Computed values

Task: estimate the SG4 result for AlHf₂Si₂ (Immm).
Answer: E_f -0.8 eV atom⁻¹

Q: What does SCAN give for Mg4AuAl (I422)?
A: The E_f is -0.4 eV atom⁻¹.

Task: estimate the r2SCAN+D3(BJ) result for Hf3Se2Te4 (P-3m1).
Answer: E_f -1.2 eV atom⁻¹

Task: estimate the DFT-LDA result for Hg₂PI₂ (P1̄).
Answer: E_f -0.4 eV atom⁻¹

Q: What does PET-OMAD-S (machine-learned potential) give for SrSiSn3 (Fmm2)?
A: The E_f is -0.2 eV atom⁻¹.

Task: estimate the HSE06+D3(BJ) result for PtSn₂S₄Se₂ (C2/m).
Answer: E_f -0.6 eV atom⁻¹

Task: estimate the MACE-MPA-0 (machine-learned potential) result for Ga₃Pd₂ (P3̄m1).
Answer: E_f -0.5 eV atom⁻¹

Q: What does r2SCAN+D3(BJ) give for pyrochlore La2Hf2O7 (Fd-3m)?
A: The E_f is -3.9 eV atom⁻¹.

Q: What does r²SCAN give for Pt₂AgSi (C2/m)?
A: The E_f is -0.3 eV atom⁻¹.

Task: estimate the PET-OMAD-S (machine-learned potential) result for Sn₂RhIrMg₄ (P6̄m2).
Answer: E_f -0.4 eV atom⁻¹

Q: What does r²SCAN give for PtIrGe (F4̄3m)?
A: The E_f is -0.3 eV atom⁻¹.

Task: estimate the DFT-LDA result for ordered GeS₁.₅Te₀.₅ (P3m1) (remark: doubtful: it includes the strain energy of another functional's geometry).
Answer: E_f -0.2 eV atom⁻¹

Q: What does rMS-RPBEl give for SnCuAgZr (F4̄3m) (remark: doubtful: it includes the strain energy of another functional's geometry)?
A: The E_f is -0.1 eV atom⁻¹.

Task: estimate the PET-OMat-S (machine-learned potential) result for GaRu₂Ge (Fm3̄m).
Answer: E_f -0.3 eV atom⁻¹

Task: estimate the WC result for In₃NiLa₄ (Pmm2) (remark: doubtful: it includes the strain energy of another functional's geometry).
Answer: E_f -0.3 eV atom⁻¹

Task: estimate the MS0 result for AlGa₃Sb₂Bi₂ (Fmm2).
Answer: E_f -0.1 eV atom⁻¹

Q: What does SOGGA11 give for Zn₂BeSeTeS (Cm)?
A: The E_f is -0.6 eV atom⁻¹.

Q: What does r2SCAN-L give for Cu₂Ru₂LaC (P4/mmm) (remark: doubtful: it includes the strain energy of another functional's geometry)?
A: The E_f is -0.1 eV atom⁻¹.

Task: estimate the DFT-LDA result for Zn₂Au₂YSr (P3̄m1).
Answer: E_f -0.6 eV atom⁻¹

Q: What does MACE-MPA-0 (machine-learned potential) give for Sn₄Co₂Mn (R3̄m)?
A: The E_f is 0.1 eV atom⁻¹.

Task: estimate the r²SCAN result for TiHfC (Pmn2₁).
Answer: E_f -0.7 eV atom⁻¹

Q: What does SCAN give for BiSeO (I4/mmm) (remark: doubtful: it includes the strain energy of another functional's geometry)?
A: The E_f is -0.7 eV atom⁻¹.

Q: What does GGA-PBEsol give for LaLu3S4F4 (Imm2)?
A: The E_f is -2.9 eV atom⁻¹.

Q: What does DFT-LDA give for RhNiLa₂Ge₆ (Amm2) (remark: doubtful: it includes the strain energy of another functional's geometry)?
A: The E_f is -0.7 eV atom⁻¹.

Q: What does r2SCAN+D3(BJ) give for VW₂S₃Se₃ (Cm)?
A: The E_f is -0.8 eV atom⁻¹.

Q: What does HSE give for Ta₂MgC (R3m) (remark: doubtful: it includes the strain energy of another functional's geometry)?
A: The E_f is -0.4 eV atom⁻¹.

Q: What does GGA-PBEsol give for Cu₂LaP₂ (P3̄m1)?
A: The E_f is -0.7 eV atom⁻¹.

Task: estimate the r2SCAN+SOC result for RuSn2 (I4/mcm).
Answer: E_f -0.1 eV atom⁻¹

Task: estimate the r²SCAN result for CdAu₂SiS₄ (I4̄2m).
Answer: E_f -0.4 eV atom⁻¹

Task: estimate the MACE-MPA-0 (machine-learned potential) result for AgPdN₂ (P6₃/mmc).
Answer: E_f 1.0 eV atom⁻¹

Task: estimate the MS2 result for Ga₅PdSc (P4/mmm).
Answer: E_f -0.5 eV atom⁻¹

Q: What does r²SCAN give for KSrI3 (Cmcm)?
A: The E_f is -2.0 eV atom⁻¹.